Simulation summary

wurtzite GaN (P63mc), Al on Ga's site next to Ca on Ga's site, charge 0, spin 1/2, about C1 symmetry, nucleus: Ga with 4 N at 1.93 to 1.96 Å, 1.96 Å from the atom with the most spin
functional: DD-PBE0 on HSE06 geometries
remark: the isotropic part lacks core polarization
Fermi contact term for ⁶⁹Ga: -91.7 MHz
Ga-69 dipolar hyperfine constant A_dip (A∥ = A_iso + 2A_dip): 1.78 MHz